- Si0.5Ge0.5(100)-2×1 with one H saturating the dangling bond of each dimer atom, etch step (*Si)Ge(OH)3 + H2O(g) → *SiH + Ge(OH)4(g) (H2O breaking the last Ge-Si back bond; once the site has reacted with 2 H2O), Ge site, reactant r(Ge-O) = 1.78, 1.79, 1.80 Å and r(Ge-Si) = 2.39 Å, rupture of the 2.39 Å bond, A_cell = 1.22 nm²: r²SCAN+rVV10 (remark: one random arrangement of the alloy; the saddle covers only part of the step) Ge-O distance at the transition state (a bond that the reaction forms) 1.95 Å, Si-H distance at the transition state (a bond that the reaction forms) 2.50 Å, scissile O–H bond length in the transition structure 0.99 angstrom, scissile Ge–Si bond length in the transition structure 3.63 angstrom